Computed values

When interstitial H in a non-crystalline In-Ga-Zn mixed oxide (In:Ga:Zn = 2:1:1 by moles of metal) (charge -1, as a hydroxyl whose O is bonded to Ga at 2.12 Å, In at 2.15 Å, In at 2.27 Å, with the next O 1.91 Å from H) is calculated with r2SCAN (remark: a learned potential made the glass; this method's wavenumbers just missed their lab check), the harmonic O-H stretching frequency is 3550 cm⁻¹, the oxygen–hydrogen bond length is 0.975 Å and the Bader net charge on hydrogen is 0.60 e.
We ran r2SCAN on interstitial H in amorphous In-Ga-Zn oxide (In:Ga:Zn = 5:1:3) (charge +1, as a hydroxyl whose O is bonded to In at 2.21 Å, In at 2.33 Å, In at 2.44 Å, with the next O 1.68 Å from H) (remark: a learned potential made the glass; this method's wavenumbers just missed their lab check) and found that its harmonic O-H stretching frequency is 2935 cm⁻¹, its oxygen–hydrogen bond length is 1.005 Å and its Bader net charge on hydrogen is 0.61 e.
When hydrogen interstitial (H_i) in amorphous In-Ga oxide with In:Ga = 2:1 (charge -1, as a hydroxyl whose O is bonded to In at 2.09 Å, In at 2.32 Å, In at 2.39 Å, with the next O 2.37 Å from H) is calculated with r2SCAN (remark: a learned potential made the glass; this method's wavenumbers just missed their lab check), the harmonic O-H stretching frequency is 3183 cm⁻¹, the oxygen–hydrogen bond length is 0.986 Å and the Bader net charge on hydrogen is 0.46 e.
We ran r2SCAN on interstitial H in amorphous Ga2O3 (charge +1, as a hydroxyl whose O is bonded to Ga at 1.96 Å, Ga at 2.05 Å, Ga at 2.14 Å, with the next O 1.7 Å from H) (remark: a learned potential made the glass; this method's wavenumbers just missed their lab check) and found that its harmonic O-H stretching frequency is 3175 cm⁻¹, its oxygen–hydrogen bond length is 0.992 Å and its Bader net charge on hydrogen is 0.62 e.
We ran r2SCAN on hydrogen interstitial (H_i) in amorphous In-Zn oxide with In:Zn = 2:1 (charge +1, as a hydroxyl whose O is bonded to In at 2.16 Å, In at 2.17 Å, In at 2.33 Å, with the next O 1.83 Å from H) (remark: a learned potential made the glass; this method's wavenumbers just missed their lab check) and found that its harmonic O-H stretching frequency is 3256 cm⁻¹, its oxygen–hydrogen bond length is 0.990 Å and its Bader net charge on hydrogen is 0.62 e.
We ran r2SCAN on interstitial H in a non-crystalline In-Ga-Zn mixed oxide (In:Ga:Zn = 2:3:1 by moles of metal) (charge -1, as a hydroxyl whose O is bonded to Ga at 1.85 Å, Zn at 2.11 Å, with the next O 2.02 Å from H) (remark: a learned potential made the glass; this method's wavenumbers just missed their lab check) and found that its harmonic O-H stretching frequency is 3463 cm⁻¹, its oxygen–hydrogen bond length is 0.980 Å and its Bader net charge on hydrogen is 0.60 e.
We ran r2SCAN on interstitial H in a non-crystalline In-Ga-Zn mixed oxide (In:Ga:Zn = 1:4:1 by moles of metal) (charge -1, as a hydroxyl whose O is bonded to Ga at 1.96 Å, In at 2.26 Å, with the next O 1.68 Å from H) (remark: a learned potential made the glass; this method's wavenumbers just missed their lab check) and found that its harmonic O-H stretching frequency is 3125 cm⁻¹, its oxygen–hydrogen bond length is 0.993 Å and its Bader net charge on hydrogen is 0.62 e.
We ran r2SCAN on interstitial H in a non-crystalline In-Ga-Zn mixed oxide (In:Ga:Zn = 4:2:3 by moles of metal) (charge -1, as a hydroxyl whose O is bonded to Zn at 1.93 Å, Zn at 2.20 Å, In at 2.37 Å, with the next O 1.76 Å from H) (remark: a learned potential made the glass; this method's wavenumbers just missed their lab check) and found that its harmonic O-H stretching frequency is 3153 cm⁻¹, its oxygen–hydrogen bond length is 0.994 Å and its Bader net charge on hydrogen is 0.61 e.
When hydrogen interstitial (H_i) in amorphous Ga-Zn oxide with Ga:Zn = 2:1 (charge +1, as a hydroxyl whose O is bonded to Ga at 1.93 Å, Zn at 2.08 Å, Zn at 2.16 Å, with the next O 2.12 Å from H) is calculated with r2SCAN (remark: a learned potential made the glass; this method's wavenumbers just missed their lab check), the harmonic O-H stretching frequency is 3608 cm⁻¹, the oxygen–hydrogen bond length is 0.973 Å and the Bader net charge on hydrogen is 0.59 e.
When interstitial H in a non-crystalline In-Ga-Zn mixed oxide (In:Ga:Zn = 3:1:1 by moles of metal) (charge -1, as a hydroxyl whose O is bonded to In at 2.21 Å, In at 2.30 Å, In at 2.32 Å, with the next O 2.0 Å from H) is calculated with r2SCAN (remark: a learned potential made the glass; this method's wavenumbers just missed their lab check), the harmonic O-H stretching frequency is 3497 cm⁻¹, the oxygen–hydrogen bond length is 0.978 Å and the Bader net charge on hydrogen is 0.61 e.
When interstitial H in amorphous Ga-Zn oxide (Ga:Zn = 1:2) (charge +1, as a hydroxyl whose O is bonded to Zn at 2.00 Å, Zn at 2.11 Å, Ga at 2.32 Å, with the next O 2.45 Å from H) is calculated with r2SCAN (remark: a learned potential made the glass; this method's wavenumbers just missed their lab check), the harmonic O-H stretching frequency is 3700 cm⁻¹, the oxygen–hydrogen bond length is 0.970 Å and the Bader net charge on hydrogen is 0.59 e.
When hydrogen interstitial (H_i) in amorphous InGaZnO4 (charge +1, as a hydroxyl whose O is bonded to Ga at 1.98 Å, In at 2.21 Å, In at 2.54 Å, with the next O 2.26 Å from H) is calculated with r2SCAN (remark: a learned potential made the glass; this method's wavenumbers just missed their lab check), the harmonic O-H stretching frequency is 3582 cm⁻¹, the oxygen–hydrogen bond length is 0.975 Å and the Bader net charge on hydrogen is 0.59 e.
We ran r2SCAN on hydrogen interstitial (H_i) in amorphous Ga-Zn oxide with Ga:Zn = 5:1 (charge -1, as a hydroxyl whose O is bonded to Ga at 1.99 Å, Zn at 2.07 Å, Zn at 2.16 Å, with the next O 2.38 Å from H) (remark: a learned potential made the glass; this method's wavenumbers just missed their lab check) and found that its harmonic O-H stretching frequency is 3617 cm⁻¹, its oxygen–hydrogen bond length is 0.973 Å and its Bader net charge on hydrogen is 0.60 e.
When interstitial H in a non-crystalline In-Ga-Zn mixed oxide (In:Ga:Zn = 1:3:6 by moles of metal) (charge +1, as a hydroxyl whose O is bonded to Zn at 1.87 Å, Zn at 1.94 Å, with the next O 1.59 Å from H) is calculated with r2SCAN (remark: a learned potential made the glass; this method's wavenumbers just missed their lab check), the harmonic O-H stretching frequency is 3076 cm⁻¹, the oxygen–hydrogen bond length is 0.994 Å and the Bader net charge on hydrogen is 0.62 e.
We ran r2SCAN on interstitial H in a non-crystalline In-Ga-Zn mixed oxide (In:Ga:Zn = 2:1:2 by moles of metal) (charge -1, as a hydroxyl whose O is bonded to Zn at 1.92 Å, In at 2.45 Å, In at 2.60 Å, with the next O 1.73 Å from H) (remark: a learned potential made the glass; this method's wavenumbers just missed their lab check) and found that its harmonic O-H stretching frequency is 3182 cm⁻¹, its oxygen–hydrogen bond length is 0.992 Å and its Bader net charge on hydrogen is 0.62 e.
When interstitial H in a non-crystalline In-Ga-Zn mixed oxide (In:Ga:Zn = 2:1:3 by moles of metal) (charge +1, as a hydroxyl whose O is bonded to Zn at 2.00 Å, Zn at 2.04 Å, In at 2.46 Å, with the next O 1.77 Å from H) is calculated with r2SCAN (remark: a learned potential made the glass; this method's wavenumbers just missed their lab check), the harmonic O-H stretching frequency is 3132 cm⁻¹, the oxygen–hydrogen bond length is 0.995 Å and the Bader net charge on hydrogen is 0.61 e.